Simulation summary

[Al(H₃SiO₄)(H₂O)₅]²⁺ in aqueous solution (octahedral, singlet, ligand bound by 1 O, protonated at O ×3; ligand, in any protonation state: silicate) was studied in B3LYP-D4/C-PCM with no outer waters, where its bond length from Al to the ligand's O equals 1.784 Å, its shortest bond length from Al to water equals 1.928 Å and its longest bond length from Al to water equals 1.950 Å.

Within B3LYP-D4/C-PCM with no outer waters, the [Al(HO₂)(OH)(H₂O)₄]⁺ cation in water (octahedral, singlet, ligand bound by 1 O, protonated at O; ligand, in any protonation state: peroxide) is found to have a bond length from Al to the ligand's O of 1.854 Å, a bond length from Al to hydroxide of 1.779 Å, a shortest bond length from Al to water of 1.957 Å and a longest bond length from Al to water of 1.990 Å.